When Y2FeCo2 [Immm] is calculated with r²SCAN, the net magnetization is 0.00 μ_B/atom. When Cs3AcF7 [Cm] is calculated with r²SCAN, the Bader volume averaged over Cs sites is 36.7 Å3, the Bader volume averaged over Ac sites is 22.5 Å3 and the Bader volume averaged over F sites is 18.3 Å3. When Dy3GaO6 [Cmc21] is calculated with GW (G0W0@r²SCAN) (remark: 4f levels left out), the calculated bandgap energy is 5.94 eV. We ran r²SCAN on Cu2Zn7Ga2 [C2/m] (remark: elastically unstable) and found that its C44 is -4.6 GPa, its C55 is 30.5 GPa, its C66 is 1.2 GPa, its C15 is -3.9 GPa, its C25 is -8.5 GPa and its C35 is -1.8 GPa. We ran r²SCAN+U on AgCuCd2F8 [P-1] and found that its occupation n_2p per F atom is 5.7 and its centroid of the occupied F 2p PDOS (E_VBM = 0) is -3.07 eV. When Cr2S2ICl [Pmm2] is calculated with r²SCAN+rVV10, the effective hole mass parallel to b is 0.70 mₑ, the m_h* (∥ a) is 1.1 mₑ and the hole mass parallel to the c-axis is 5.1 mₑ. When CaPu2Te4 [I-42d] is calculated with r²SCAN+rVV10, the average Bader charge of Ca is 1.46 e, the average Bader charge of Pu is 1.56 e and the average Bader charge of Te is -1.15 e. We ran r²SCAN on Y5In3Al [P63/mcm] and found that its C11 is 115 GPa, its C12 is 48.7 GPa, its C13 is 27.4 GPa, its C33 is 97.8 GPa and its C44 is 34.3 GPa. When Sc4Rh3Ir [I4/mmm] is calculated with r²SCAN, the unscreened intraband plasma energy is 3.97 eV, the lowest principal unscreened plasma frequency is 3.91 eV, the lowest volume plasmon energy E_p is 11.14 eV, the localized surface plasmon resonance quality factor −ε_1/ε_2 at 633 nm is 0.71, the total solar absorptance of an opaque surface is 39 % and the T_vis of a 10 nm film is 46 %. We ran HSE06 on Cm6TeO12 [R-3] and found that its calculated smallest valence-to-conduction band separation at the same k-point is 3.19 eV and its calculated SOC-corrected band gap is 2.72 eV. We ran r²SCAN+rVV10 on Ba4GeAs4 [P42/nmc] and found that its magnitude of e²qQ/h at the Ge site is 0.845 MHz, its position of the highest-frequency peak in the germanium NQR spectrum is 0.141 MHz, its electric field gradient V_zz at As is 24.5 ×10²¹ V/m², its (V_xx − V_yy)/V_zz at the As site is 0.25, its magnitude of e²qQ/h at the As site is 184 MHz and its position of the highest-frequency peak in the arsenic NQR spectrum is 93.0 MHz. We ran r²SCAN+rVV10 on C6H8BaN6O8 [P-1] and found that its electron band mass is 6.70 mₑ. We ran r²SCAN+U+rVV10 on V3O7 [P1] and found that its onset of opposite-spin states below the top of the valence band is 0.08 eV and its onset of opposite-spin states above the bottom of the conduction band is 0.05 eV. When Mg3Ag4Zn2 [C2/m] is calculated with r²SCAN, the C44 is 24.1 GPa, the C55 is 23.5 GPa, the C66 is 38.6 GPa, the C15 is -23.8 GPa, the C25 is 22.6 GPa and the C35 is 0.3 GPa. When NaLi3Th2Se6 [C2/m] is calculated with r²SCAN, the hole mass parallel to the c-axis is 0.39 mₑ and the effective hole mass parallel to b is 4.1 mₑ. When BaMg3Zn2 [C2/m] is calculated with r²SCAN, the unscreened intraband plasma energy is 4.12 eV, the lowest principal unscreened plasma frequency is 2.73 eV, the lowest volume plasmon energy E_p is 9.89 eV, the localized surface plasmon resonance quality factor −ε_1/ε_2 at 633 nm is 0.65, the total solar absorptance of an opaque surface is 29 % and the T_vis of a 10 nm film is 28 %. When PuNi [Cmcm] is calculated with r²SCAN, the average Bader charge of Pu is 0.91 e and the average Bader charge of Ni is -0.91 e. When Ba2LaRuO6 [C2/m] is calculated with r²SCAN, the ρ is 6.47 g/cm³. We ran r²SCAN on CrCo2Rh [I-4m2] and found that its imaginary part of the interband dielectric function at 3 eV is 24 and its imaginary part of the interband dielectric function at 5 eV is 6.7. We ran r²SCAN on Y6NiSe3S2 [C2/m] and found that its magnitude of e²qQ/h at the S site is 0.195 MHz and its position of the highest-frequency peak in the sulfur NQR spectrum is 0.111 MHz. When Ni2HfSn [P63/mmc] is calculated with r²SCAN, the first-neighbor distance r(Ni–Sn) is 2.55 Å and the first-neighbor distance r(Ni–Hf) is 2.75 Å. When Ac2IrTe [R-3m] is calculated with r²SCAN+rVV10, the Fermi-level DOS including spin-orbit effects is 0.63 per eV per atom. When LiNiTc2O8 [P-3m1] is calculated with r²SCAN, the Curie transition temperature is 132 K, the molecular-field ordering temperature is 222 K, the θ_CW is 222 K and the magnon bandwidth is 167 meV. We ran r²SCAN on Y2Rh5AgB2 [P4/mbm] and found that its volume-normalised absorption cross-section of a small spherical particle in water over 400–700 nm is 17 μm²/μm³ and its volume-normalised absorption cross-section of a small spherical particle in water over 700–1350 nm is 4.2 μm²/μm³.